DFT results

compound & symmetry & theory & remark & result \\
\hline
LiMoOsIn & F-43m & PBEsol+DMFT & - & largest lasting moment of a d shell in the paramagnet 0.064 μB; largest instantaneous moment of a d shell 1.764 μB; mass enhancement of the quasiparticles 1.073 \\
Ce$_2$O$_2$Te & P-3m1 & LDA & doubtful: it includes the strain energy of another functional's geometry & formation energy -2.92 eV per atom \\